Relaxed structures from a DFT study of an N vacancy near the interface of SiO2 on the polar faces of Al0.25Ga0.75N

They can include metastable forms and reference structures, such as a clean host or a free molecule. Learned potentials proposed many of the starting structures, and made any amorphous part.

A periodic cell (Al40Ga118H12N149O146Si66, net moment 1 μB), relaxed in HSE06:
531
Lattice="11.0371 11.4701 0 -11.9201 11.4701 0 0.8757 -0.6175 24.9292" pbc="T T T"
N -2.971 7.174 0.474
N -9.14 8.852 0.45
N -3.284 18.643 0.503
N 5.575 7.798 0.604
N 4.656 10.918 0.628
N -6.83 11.106 0.604
N -2.065 4.147 0.694
N 0.208 6.474 0.716
N -6.041 7.94 0.685
N -2.47 15.596 0.673
N 5.809 16.326 0.735
N -5.636 16.394 0.738
N 2.888 17.162 0.703
N -0.215 17.898 0.711
N 3.282 5.776 0.837
N 0.637 14.814 0.827
N -1.086 1.129 0.94
N 1.055 3.409 0.872
N -0.627 9.54 0.91
N -3.665 10.303 0.87
N 7.826 10.301 0.859
N 1.474 11.786 0.893
N -10.01 11.909 0.884
N -1.487 12.565 0.935
N 6.793 13.325 0.871
N -4.653 13.378 0.859
N -1.118 21.042 0.856
N 3.718 14.089 0.962
N -7.754 14.2 0.973
Ga -3.446 5.397 1.245
Ga -7.352 9.322 1.216
Ga -1.167 7.708 1.271
Ga -4.244 8.497 1.317
Ga 7.297 8.479 1.317
Al -10.383 10.081 1.293
Ga 3.344 12.219 1.347
Ga -8.149 12.35 1.339
Ga -0.71 16.142 1.327
Ga -3.813 16.869 1.26
Ga 1.538 18.494 1.266
Ga -1.525 19.182 1.273
Ga -0.313 4.716 1.352
Al 5.05 6.172 1.425
Ga 6.353 11.504 1.377
Ga -5.09 11.557 1.368
Ga -2.846 13.834 1.407
Ga 8.573 13.847 1.416
Ga 2.392 15.404 1.416
Al 4.605 17.63 1.36
Al 0.606 1.667 1.478
Ga 2.801 3.989 1.464
Ga 1.909 7.044 1.542
Ga 4.345 9.181 1.501
Al 1.116 10.039 1.535
Al -1.944 10.821 1.456
Al 9.518 10.85 1.454
Al 0.215 13.074 1.467
Ga 5.482 14.604 1.505
Ga -5.963 14.654 1.484
N 2.502 8.84 1.718
N -3.442 5.44 3.237
N -7.352 9.237 3.217
N -10.348 9.993 3.207
N -3.849 16.916 3.234
N -1.584 19.19 3.232
N 0.638 1.65 3.336
N -0.321 4.676 3.297
N 5.022 6.218 3.311
N -1.215 7.711 3.25
N -4.315 8.481 3.264
N 7.257 8.462 3.259
N -2.069 10.802 3.326
N 9.469 10.793 3.321
N 6.309 11.52 3.327
N -5.142 11.572 3.308
N -8.177 12.338 3.299
N 3.288 12.301 3.314
N 0.199 13.134 3.328
N -2.92 13.871 3.345
N -0.721 16.164 3.273
N 4.584 17.684 3.266
N 1.569 18.485 3.252
N 2.827 3.991 3.39
N 0.938 10.093 3.414
N 8.526 13.854 3.355
N -5.98 14.689 3.398
N 5.479 14.66 3.415
N 2.39 15.462 3.351
N 1.919 6.912 3.49
Al 5.498 8.017 3.829
Al 2.287 8.801 3.753
Ga -2.097 4.19 3.929
Ga -2.976 7.208 3.909
Al -6.047 7.983 3.863
Al -9.07 8.762 3.883
Ga -3.832 10.277 3.926
Ga 7.676 10.274 3.921
Ga -6.895 11.027 3.924
Ga -9.954 11.809 3.887
Ga -1.575 12.587 3.937
Ga 9.892 12.594 3.937
Ga 3.696 14.101 3.95
Ga 0.612 14.912 3.946
Ga -2.492 15.671 3.922
Al 5.885 16.432 3.917
Al -5.566 16.451 3.936
Al 2.846 17.211 3.903
Ga -0.23 17.945 3.88
Ga -3.34 18.679 3.908
Ga -1.108 20.978 3.875
Ga 1.038 3.444 3.963
Al 3.276 5.729 3.991
Ga 0.113 6.448 3.974
Ga -0.781 9.506 3.952
Ga 4.512 10.894 3.98
Ga 1.507 11.838 3.961
Ga 6.757 13.307 3.976
Ga -4.686 13.351 3.969
Ga -7.769 14.133 3.956
N -6.06 8.024 5.776
N 5.434 8.035 5.75
N 2.397 8.739 5.791
N -9.969 11.815 5.829
N -5.568 16.445 5.822
N 5.889 16.438 5.814
N 2.805 17.225 5.807
N 1.976 20.21 5.81
N -1.126 20.985 5.818
N 1.003 3.447 5.892
N -2.037 4.207 5.877
N 3.263 5.739 5.872
N 0.153 6.439 5.922
N -2.966 7.238 5.861
N -0.74 9.503 5.881
N -3.86 10.309 5.883
N 7.64 10.31 5.877
N -6.873 11.01 5.887
N 1.505 11.838 5.888
N -1.592 12.582 5.873
N 9.889 12.583 5.87
N -4.716 13.314 5.903
N 6.76 13.307 5.911
N -7.786 14.12 5.893
N 3.681 14.124 5.891
N 0.566 14.92 5.878
N -2.458 15.684 5.868
N -0.234 17.92 5.852
N -3.371 18.712 5.854
N 4.614 11.034 5.957
Al 1.929 6.987 6.399
Al -7.325 9.254 6.449
Al 4.133 9.26 6.41
Ga 1.057 10.027 6.435
Ga 9.445 10.781 6.448
Al 1.505 18.452 6.421
Ga 0.625 1.624 6.477
Ga 2.792 3.95 6.477
Al -0.301 4.683 6.483
Ga -3.399 5.456 6.523
Ga 5.037 6.257 6.503
Ga -1.197 7.736 6.505
Ga -4.305 8.506 6.503
Ga 7.19 8.509 6.488
Ga -2.058 10.789 6.478
Al -5.149 11.561 6.487
Al 6.337 11.559 6.496
Ga -8.208 12.314 6.481
Ga 3.27 12.322 6.509
Ga 0.177 13.106 6.496
Ga -2.924 13.87 6.459
Ga 8.544 13.863 6.461
Ga -6.007 14.662 6.496
Ga 5.462 14.654 6.489
Ga 2.351 15.43 6.456
Al -0.719 16.168 6.457
Ga -3.817 16.932 6.522
Ga 4.58 17.714 6.499
Ga -1.593 19.214 6.461
Ga 0.632 21.505 6.455
N 1.931 6.954 8.319
N 4.187 9.222 8.342
N -0.728 16.138 8.341
N 1.5 18.432 8.325
N 0.656 1.576 8.419
N 2.815 3.911 8.406
N -0.295 4.653 8.36
N -1.21 7.765 8.439
N -7.291 9.23 8.362
N -10.401 10.093 8.42
N 1.062 10.093 8.413
N -2.045 10.775 8.407
N 9.451 10.766 8.383
N -5.155 11.581 8.381
N 6.336 11.577 8.391
N -8.24 12.355 8.435
N 0.204 13.057 8.434
N -2.936 13.86 8.377
N 8.542 13.853 8.379
N -6.046 14.701 8.448
N 5.429 14.698 8.445
N 2.374 15.392 8.392
N -1.63 19.239 8.405
N -3.441 5.439 8.476
N -6.411 6.245 8.494
N 5.078 6.246 8.493
N -4.343 8.481 8.468
N 7.146 8.479 8.452
N 3.234 12.36 8.461
N -3.872 16.911 8.471
Ga 0.121 6.457 8.934
Ga 2.386 8.76 8.878
Al -7.794 14.146 8.944
Al 3.68 14.15 8.944
Ga -0.312 17.932 8.938
Ga 1.951 20.23 8.91
Ga 1.038 3.386 9.047
Ga -2.063 4.16 9.029
Ga 3.287 5.687 9.012
Ga -3.821 10.281 9.009
Ga 7.67 10.28 8.993
Ga -6.909 11.039 9.02
Ga 4.569 11.029 9
Al -9.958 11.84 9.038
Al 1.509 11.833 9.037
Ga -1.61 12.577 8.984
Ga 9.874 12.571 8.971
Ga -4.703 13.381 9.022
Ga 6.772 13.379 9.023
Ga 0.6 14.864 9.046
Ga -2.494 15.636 9.023
Ga 2.845 17.153 9.031
Ga -2.969 7.235 9.118
Al 5.429 8.009 9.134
Ga -0.698 9.538 9.075
Al -5.589 16.425 9.139
Al 5.882 16.42 9.139
Ga -3.396 18.708 9.098
Ga -1.135 21.006 9.066
Al -6.051 8.004 9.153
N 2.365 8.685 10.808
N -7.827 14.192 10.78
N 3.645 14.198 10.779
N 1.923 20.159 10.847
N -2.044 4.104 10.938
N 0.161 6.484 10.86
N -3.784 10.289 10.924
N 7.702 10.289 10.909
N -1.62 12.587 10.885
N 9.863 12.586 10.874
N -2.48 15.575 10.934
N -0.278 17.957 10.862
N 0.997 3.308 10.991
N 3.215 5.724 11.001
N -6.942 11.019 11.005
N 4.532 11.015 11
N 1.54 11.847 10.991
N -9.927 11.856 10.99
N -4.657 13.384 10.968
N 6.817 13.384 10.969
N 0.556 14.78 10.991
N 2.768 17.194 11.014
N -3.376 18.707 11.037
Al 1.884 6.955 11.13
N -2.946 7.238 11.054
N -6.132 8.074 11.144
N 5.351 8.078 11.126
N -0.651 9.576 11.074
N -5.601 16.405 11.104
N 5.873 16.402 11.101
N -1.091 21.046 11.065
Al 1.441 18.423 11.168
Ga 3.347 12.456 11.437
Ga -0.277 4.675 11.525
Ga -10.305 10.048 11.531
Ga 1.18 10.031 11.55
Ga -2.042 10.829 11.537
Ga 9.437 10.831 11.526
Ga -5.124 11.585 11.514
Ga 6.351 11.579 11.498
Ga -8.117 12.461 11.469
Al 8.582 13.837 11.549
Ga -0.716 16.143 11.527
Al 0.551 1.539 11.553
Ga 2.756 3.899 11.64
Al 3.94 9.322 11.622
Al 0.109 13.006 11.556
Al -2.894 13.839 11.554
Ga -6.09 14.552 11.572
Ga 5.383 14.551 11.577
Ga -3.319 5.405 11.668
Ga -1.141 7.734 11.732
Ga -4.258 8.539 11.686
Ga 7.224 8.537 11.662
Al -7.528 9.331 11.656
Ga 2.313 15.362 11.656
Ga -3.753 16.877 11.665
Ga -1.584 19.205 11.733
Ga 4.973 6.225 11.796
Ga 4.532 17.685 11.806
O -6.805 13.472 13.027
O 4.657 13.498 13.031
O -8.732 9.708 13.11
O 2.65 9.659 13.068
O 0.24 0.944 13.166
H 2.819 3.81 13.164
O -0.209 12.428 13.174
O -2.611 13.608 13.247
O 8.878 13.603 13.239
H 2.371 15.273 13.181
O -0.105 5.164 13.258
H -0.938 7.851 13.251
O -5 11.389 13.283
O 6.502 11.384 13.264
O -0.544 16.624 13.261
H -1.378 19.321 13.252
O -2.793 5.259 13.385
O 7.556 8.907 13.425
O -3.23 16.724 13.386
O -3.953 8.918 13.453
O 4.959 6.128 13.632
O 4.515 17.523 13.637
O -2.403 11.048 13.716
O 9.09 11.041 13.72
Si -1.625 12.555 13.948
Si 9.863 12.553 13.943
Si -3.983 10.412 14.025
Si 7.512 10.397 14.005
Si -1.404 5.258 14.189
Si -1.842 16.703 14.195
Si -6.708 13.742 14.636
Si 4.784 13.784 14.63
Si -8.46 9.26 14.691
Si 2.963 9.308 14.668
O 2.817 19.148 14.693
O 3.294 7.746 14.789
O 4.311 10.162 14.836
O -5.548 14.886 14.825
O 5.941 14.938 14.768
Si 4.15 6.382 15
O -7.085 10.018 14.99
Si 3.691 17.811 14.99
O -8.198 14.174 15.092
O -1.31 4.023 15.222
O 3.013 5.236 15.233
O -1.409 6.573 15.173
O 3.309 14.177 15.168
O -1.746 15.465 15.225
O -1.841 18.006 15.193
O 2.561 16.675 15.281
O -0.837 1.471 15.473
O 6.901 10.443 15.513
O -4.55 10.488 15.549
O 5.251 12.535 15.523
O -1.293 12.924 15.485
O -6.321 12.482 15.554
O 1.163 3.25 15.67
O 1.767 9.615 15.718
O 0.728 14.681 15.7
Si 2.702 3.744 15.781
O -9.63 9.554 15.772
Si 5.372 10.954 15.76
O -3.739 5.599 15.903
Si -6.088 10.924 15.873
Si 2.259 15.193 15.854
O -4.172 17.024 15.932
Si -0.4 2.964 15.993
Si -0.841 14.411 16.009
Si -4.797 15.514 16.121
Si 6.688 15.553 16.072
Si -2.553 6.681 16.289
Si -2.991 18.114 16.303
O 5.07 6.529 16.37
O -6.441 6.55 16.36
O 8.592 8.236 16.515
O -2.906 8.264 16.53
O -0.709 9.768 16.561
O -1.032 21.065 16.625
O 7.714 14.488 16.724
O -3.769 14.45 16.771
Si 0.814 9.424 17.033
Si 0.503 20.828 17.114
O 4.875 10.605 17.243
O -5.967 15.703 17.228
O 5.502 15.716 17.167
O 3.04 3.743 17.341
Si -2.107 9.433 17.332
Si 9.437 9.363 17.328
O -6.524 10.617 17.393
O 2.53 15.216 17.429
O -0.838 3.059 17.561
O 8.603 10.732 17.593
O -1.276 14.521 17.578
Si 5.586 5.729 17.718
O -2.023 6.186 17.738
O 0.816 7.905 17.661
O -3.01 10.741 17.666
Si 5.147 17.205 17.683
O -2.471 17.654 17.768
O 0.66 19.37 17.853
Si -2.392 2.966 18.058
Si -2.821 14.421 18.097
O -10.089 10.498 18.194
O 1.31 10.498 18.166
O -4.566 6.264 18.503
O 6.909 6.243 18.571
Si 3.059 4.617 18.673
O 1.726 5.536 18.734
O 4.346 5.606 18.746
O -1.628 8.957 18.809
Si 4.919 11.067 18.776
O 8.461 13.05 18.844
Si 2.7 16.035 18.788
O 3.962 17.052 18.76
O -2.103 20.351 18.831
Si -3.053 5.77 18.916
Si -6.569 11.127 18.921
Si 8.014 11.512 18.909
O -2.978 13.052 18.916
Si 1.235 7.056 19
Si -3.497 11.538 19.01
O 4.034 12.404 19.006
O 1.415 17.001 19.002
Si -3.479 17.23 18.96
O -2.881 4.159 19.055
O 6.436 11.446 19.087
O -7.507 12.45 19.051
O -3.314 15.62 19.085
Si 0.993 18.544 19.232
O -5.07 11.568 19.257
O 2.535 7.863 19.5
O 4.42 9.767 19.61
Si -10.311 11.071 19.702
Si 1.176 11.071 19.692
O 3.206 3.465 19.79
O 1.992 1.159 19.861
O -7.044 9.878 19.86
O 1.666 12.591 19.924
O 2.946 14.862 19.867
O 2.228 19.319 19.932
Si -8.48 13.353 19.999
O 0.066 6.899 20.138
O 11.116 10.861 20.119
Si 3.147 13.27 20.065
Si -1.561 9.85 20.165
Si 9.888 9.829 20.15
O 8.589 10.763 20.229
O -0.349 10.91 20.16
O -0.288 18.432 20.235
O -2.583 6.498 20.27
O -2.882 10.754 20.29
O -2.948 17.912 20.329
Si 3.198 9.041 20.357
Si -8.235 9.152 20.692
O 2.076 10.156 20.678
O -9.42 10.251 20.77
Si -1.285 7.123 21.012
Si -1.668 18.616 21.033
O -1.42 8.714 21.285
O -1.91 20.194 21.302
O 3.924 13.17 21.474
O -7.801 13.34 21.453
O 3.569 8.341 21.759
O -7.844 8.706 22.207
O 5.322 11.012 22.155
O -5.889 11.64 22.252
O -1.396 6.462 22.526
Si 4.84 12.473 22.599
Si -6.798 12.896 22.603
O -1.612 18.003 22.572
O 1.327 7.279 22.95
Si 2.706 8.085 23.085
O 6.003 8.297 23.07
O -5.397 8.728 23.22
O 4.944 15.657 23.208
O 0.006 4.259 23.303
O 6.014 13.341 23.307
O -6 14.161 23.258
O -3.083 15.32 23.308
O -0.408 15.77 23.301
O 2.357 16.186 23.321
O -4.182 17.585 23.35
O 1.165 18.802 23.265
O -1.281 1.904 23.397
O -2.7 4.087 23.39
O 2.807 4.736 23.376
O -4.088 6.292 23.377
O 1.22 11.901 23.386
O -1.467 13.324 23.365
O 1.551 0.883 23.521
O 5.488 5.563 23.455
Ga 5.964 10.069 23.549
O 4.261 18.097 23.532
O -2.785 8.334 23.557
O 8.725 8.304 23.585
O 10.311 10.361 23.615
Ga -5.421 10.489 23.553
O 7.664 10.742 23.566
O -3.648 10.929 23.619
Si 2.305 19.873 23.556
Ga 1.156 5.588 23.662
Si -2.525 6.752 23.656
O -9.41 9.895 23.69
O -1.09 10.247 23.683
O -7.798 12.208 23.745
Ga 6.58 15.112 23.706
Ga -4.826 15.514 23.731
Ga 0.803 17.053 23.681
Si -2.721 18.255 23.71
Si -1.273 3.449 23.811
Si 6.384 6.969 23.8
Si -5.317 7.288 23.835
O 2.532 9.537 23.809
O 3.753 12.031 23.789
Si -1.621 14.854 23.783
Si 3.808 16.551 23.83
Ga -0.189 0.59 23.898
Ga -0.503 11.938 23.891
Si -2.583 9.834 24.04
Si 8.866 9.838 24.027
Si 3.96 5.545 24.077
O 3.63 7.149 24.075
Si 2.432 11.151 24.07
Si -9.184 11.449 24.061
H 1.555 14.203 24.734
H 1.963 2.773 24.779
H 0.238 9.012 24.819
H -3.755 12.716 24.767
H 7.611 12.671 24.777
H -0.295 20.509 24.766
H 4.668 13.484 24.876
H -6.816 13.676 24.891
